Simulation summary

Task: estimate the r2SCAN result for rhombohedral In₂Al₂N₃Sb (space group R3m, #160).
Answer: density ρ 5.603 g cm⁻³, mean nearest-neighbor separation 2.079 Å, a 3.225 Å, unit-cell edge length c 44.17 Å and average distance from the N site to its 4 nearest neighbors 2.015 Å

Q: What does r2SCAN give for CaCdC2O6 (space group R-3)?
A: The density ρ is 3.812 g cm⁻³, the mean nearest-neighbor separation is 1.495 Å, the a is 4.975 Å, the unit-cell edge length c is 16.62 Å and the average distance from the Cd site to its 6 nearest neighbors is 2.306 Å.

Q: What does r2SCAN give for HfTi5Ga2O2 (space group Amm2)?
A: The density ρ is 7.045 g cm⁻³, the mean nearest-neighbor separation is 2.226 Å, the a is 8.363 Å, the unit cell dimension b is 3.165 Å and the unit-cell edge length c is 10.50 Å.

Task: estimate the r2SCAN result for trigonal NiAg₂Cu₃Sn₆ (space group P3m1, #156).
Answer: density ρ 8.250 g cm⁻³, mean nearest-neighbor separation 2.625 Å, a 4.151 Å, unit-cell edge length c 15.88 Å and average distance from the Ni site to its 8 nearest neighbors 2.620 Å

Q: What does r2SCAN give for In2GaN3 (space group Immm)?
A: The density ρ is 8.115 g cm⁻³, the mean nearest-neighbor separation is 2.208 Å, the a is 3.185 Å, the unit cell dimension b is 4.563 Å, the unit-cell edge length c is 9.615 Å and the average distance from the N site to its 6 nearest neighbors is 2.268 Å.

Q: What does HSE06 give for hexagonal KYbS₂ (space group P6₃/mmc, #194)?
A: The density ρ is 4.612 g cm⁻³, the mean nearest-neighbor separation is 2.826 Å, the a is 3.953 Å, the unit-cell edge length c is 14.70 Å and the average distance from the K site to its 6 nearest neighbors is 3.184 Å.

Task: estimate the PBEsol result for rhombohedral Ga₃AsTe₃ (space group R3m, #160) (at 6 GPa).
Answer: density ρ 7.248 g cm⁻³, mean nearest-neighbor separation 2.678 Å, distance from Ga to its farthest first-shell neighbor 3.210 Å and volume strain ε_V -16.49 %

Task: estimate the r2SCAN result for trigonal Nb₆C₅P (space group P3̄1m, #162).
Answer: density ρ 7.463 g cm⁻³, mean nearest-neighbor separation 2.250 Å, a 5.515 Å, unit-cell edge length c 5.479 Å and average distance from the P site to its 6 nearest neighbors 2.425 Å

Task: estimate the PBEsol result for Nb2Co4Si3 (space group P-3m1).
Answer: density ρ 7.467 g cm⁻³, mean nearest-neighbor separation 2.367 Å, a 3.967 Å, unit-cell edge length c 8.253 Å and average distance from the Si site to its 14 nearest neighbors 2.732 Å

Q: What does r2SCAN give for rhombohedral Al₄N₃P (space group R3m, #160)?
A: The density ρ is 3.031 g cm⁻³, the mean nearest-neighbor separation is 1.940 Å, the a is 3.234 Å, the unit-cell edge length c is 32.83 Å and the average distance from the Al site to its first coordination shell is 1.940 Å.

Q: What does PBEsol give for tetragonal Mg₃Sn₃S₂Te₄ (space group P4mm, #99)?
A: The density ρ is 5.268 g cm⁻³, the mean nearest-neighbor separation is 2.807 Å, the a is 4.221 Å, the unit-cell edge length c is 17.76 Å and the average distance from the Mg site to its 6 nearest neighbors is 2.984 Å.

Q: What does r2SCAN give for tetragonal Sn₂ZrPbO₆ (space group P4mm, #99)?
A: The density ρ is 7.416 g cm⁻³, the mean nearest-neighbor separation is 2.130 Å, the a is 4.121 Å, the unit-cell edge length c is 8.330 Å and the average distance from the Zr site to its 5 nearest neighbors is 2.067 Å.

Task: estimate the HSE06 result for LN-type ZnTiO₃.
Answer: density ρ 5.217 g cm⁻³ and mean nearest-neighbor separation 1.887 Å
In experiments on ZnTiO3 (R-3), the density is 5.16 g/cm³.

Q: What does PBEsol give for orthorhombic Ag₂InH₅ (space group Cmcm, #63)?
A: The density ρ is 6.063 g cm⁻³, the mean nearest-neighbor separation is 1.854 Å, the a is 3.248 Å, the unit cell dimension b is 9.994 Å, the unit-cell edge length c is 11.33 Å and the average distance from the H site to its first coordination shell is 1.937 Å.

Task: estimate the r2SCAN result for monoclinic Cu₃Ag₆In₂ (space group C2/m, #12).
Answer: density ρ 9.767 g cm⁻³, mean nearest-neighbor separation 2.799 Å, a 9.216 Å, unit cell dimension b 3.909 Å, unit-cell edge length c 10.42 Å and β angle of the conventional unit cell 104.7 deg

Q: What does r2SCAN give for hexagonal MnNbGaC (space group P6̄m2, #187)?
A: The density ρ is 7.186 g cm⁻³, the mean nearest-neighbor separation is 2.260 Å, the a is 3.077 Å, the unit-cell edge length c is 12.94 Å and the average distance from the Mn site to its 3 nearest neighbors is 2.070 Å.

Task: estimate the PBEsol result for Co2Ag2CuNi (space group C2/m).
Answer: density ρ 9.919 g cm⁻³, mean nearest-neighbor separation 2.473 Å, a 8.836 Å, unit cell dimension b 5.273 Å, unit-cell edge length c 7.522 Å and β angle of the conventional unit cell 119.4 deg

Task: estimate the PBEsol result for tetragonal Ir₄AuSn₅ (space group P4/mmm, #123).
Answer: density ρ 14.33 g cm⁻³, mean nearest-neighbor separation 2.820 Å, a 3.274 Å and average distance from the Ir site to its first coordination shell 2.985 Å

Task: estimate the HSE06 result for rhombohedral Rb₃K₂LiP₂ (space group R3̄m, #166).
Answer: density ρ 2.583 g cm⁻³, mean nearest-neighbor separation 3.057 Å, a 5.745 Å, unit-cell edge length c 27.23 Å and average distance from the P site to its first coordination shell 2.379 Å

Q: What does HSE06 give for orthorhombic Zr₃TiSe₈ (space group Immm, #71)?
A: The density ρ is 5.173 g cm⁻³, the mean nearest-neighbor separation is 2.577 Å, the a is 8.988 Å, the unit cell dimension b is 9.039 Å and the unit-cell edge length c is 15.07 Å.

Q: What does r2SCAN give for Hf4Ag3PdCu4 (space group Pmm2)?
A: The density ρ is 11.74 g cm⁻³ and the mean nearest-neighbor separation is 2.745 Å.

Q: What does PBEsol give for Mg2Zn2Se3Te (space group C2)?
A: The density ρ is 4.390 g cm⁻³, the mean nearest-neighbor separation is 2.502 Å, the a is 13.07 Å, the unit cell dimension b is 5.932 Å, the unit-cell edge length c is 5.924 Å and the β angle of the conventional unit cell is 116.4 deg.

Task: estimate the r2SCAN result for trigonal Ba₃RuSb₂O₆ (space group P3̄m1, #164).
Answer: density ρ 6.913 g cm⁻³, mean nearest-neighbor separation 2.232 Å, a 5.814 Å, unit-cell edge length c 6.996 Å and average distance from the Ru site to its 6 nearest neighbors 2.141 Å

Q: What does r2SCAN give for Sr2ScTaO6 (space group P4/mmm)?
A: The density ρ is 6.173 g cm⁻³, the mean nearest-neighbor separation is 2.136 Å, the a is 4.045 Å, the unit-cell edge length c is 8.174 Å and the average distance from the Sr site to its 12 nearest neighbors is 2.880 Å.

Task: estimate the r2SCAN result for orthorhombic BaCr₂O₄ (space group Imma, #74) (remark: not the ground state).
Answer: density ρ 5.458 g cm⁻³, mean nearest-neighbor separation 2.098 Å, a 6.437 Å, unit cell dimension b 6.439 Å, unit-cell edge length c 8.962 Å and average distance from the Cr site to its 6 nearest neighbors 2.053 Å
Experiment gives BaCr2O4 (orthorhombic) a density of 4.9 g/cm³.

Q: What does PBEsol give for tetragonal GdCuSi (space group P4/nmm, #129)?
A: The density ρ is 7.592 g cm⁻³, the mean nearest-neighbor separation is 2.624 Å, the a is 4.064 Å, the unit-cell edge length c is 6.592 Å and the average distance from the Gd site to its 9 nearest neighbors is 2.960 Å.

Q: What does r²SCAN+rVV10 give for rhombohedral Pb₃GeSe₄ (space group R3̄m, #166)?
A: The density ρ is 7.001 g cm⁻³, the mean nearest-neighbor separation is 2.668 Å, the a is 8.093 Å and the unit-cell edge length c is 25.34 Å.

Q: What does r2SCAN give for tetragonal ScTa₂Sn₄ (space group I4/mmm, #139)?
A: The density ρ is 9.630 g cm⁻³, the mean nearest-neighbor separation is 2.957 Å, the a is 7.228 Å, the unit-cell edge length c is 5.821 Å and the average distance from the Sn site to its 9 nearest neighbors is 2.995 Å.

Task: estimate the r²SCAN+rVV10 result for monoclinic VMnSe₅ (space group P2₁/m, #11).
Answer: density ρ 5.529 g cm⁻³, mean nearest-neighbor separation 2.436 Å, a 9.052 Å, unit cell dimension b 3.560 Å, unit-cell edge length c 10.23 Å and β angle of the conventional unit cell 114.2 deg

Q: What does PBEsol give for Co3Pd2Pt3 (space group P3m1)?
A: The density ρ is 15.00 g cm⁻³, the mean nearest-neighbor separation is 2.601 Å, the a is 2.693 Å, the unit-cell edge length c is 17.19 Å and the average distance from the Pt site to its 12 nearest neighbors is 2.682 Å.

Q: What does PBEsol give for monoclinic SmHO₂ (space group P2₁/m, #11)?
A: The density ρ is 6.563 g cm⁻³, the mean nearest-neighbor separation is 1.641 Å, the a is 4.325 Å, the unit cell dimension b is 3.721 Å, the unit-cell edge length c is 6.052 Å and the β angle of the conventional unit cell is 107.7 deg.

Task: estimate the r2SCAN result for TaGeAs (space group P4/nmm).
Answer: density ρ 10.73 g cm⁻³, mean nearest-neighbor separation 2.667 Å, a 3.588 Å, unit-cell edge length c 7.894 Å and average distance from the As site to its 9 nearest neighbors 2.885 Å